crystal; space group; measured; theory; modulus of rigidity [GPa]; modulus of elasticity in tension [GPa]
ordered Rb0.75Li0.25F; R-3c, rhombohedral; -; DFT-r2SCAN; 15; 39
Ti3Fe5ZnSn3; P3m1, trigonal; -; r2SCAN+rVV10; 68; 175
Sc2Se; P-3m1, trigonal; -; DFT-r2SCAN; 40; 101
Sc3C4; P2/c; -; DFT-r2SCAN; 93; 231
hexagonal Pd2Si; -; -; DFT-r2SCAN; 54; 147
Nb2RhB2; P4/mnc; -; DFT-r2SCAN; 111; 293
Bi2HfO4S; P21/c; -; r2SCAN+rVV10; 38; 104
LiMg2GeP3; Cc, monoclinic; -; DFT-r2SCAN; 35; 88
Hf3ON3; Pm-3m, cubic; -; DFT-r2SCAN; 158; 390
BePdO2; P4_2/mmc, tetragonal; -; DFT-r2SCAN; 79; 210
AgBiS2; P3121; -; DFT-r2SCAN; 16; 43
CaTiO3; R3c; CaTiO3 (perovskite, Pnma): shear modulus 104 GPa (isotropic aggregate); DFT-r2SCAN; 79; 201
CuHg2AlTe4; Pmn2_1, orthorhombic; -; DFT-r2SCAN; 19; 49
Ac4IrCTeI; P3m1, trigonal; -; DFT-r2SCAN; 18; 48
CuCdPt2O6; Cmmm, orthorhombic; -; r2SCAN+rVV10; 63; 172
NaTi2BrCl8; P2_1/m, monoclinic; -; r2SCAN+U+rVV10; 9; 22
rhombohedral YOF; R-3m, rhombohedral; -; DFT-r2SCAN; 69; 180
(NO)(B2F7); P1, triclinic; -; r2SCAN+rVV10; 8; 20
Al2MoN4; I-42d, tetragonal; -; DFT-r2SCAN; 78; 206
Ta2NbB2; Cmmm, orthorhombic; -; DFT-r2SCAN; 162; 402
Na8Li(CN2)3(N3)3; P4/mmm; -; DFT-r2SCAN; 17; 44
CoBe6; R-3, rhombohedral; -; DFT-r2SCAN; 101; 243
ZrSiTe; P4/nmm, tetragonal; -; r2SCAN+D4; 41; 95
CuInS2; Pmc2_1, orthorhombic; -; DFT-r2SCAN; 27; 72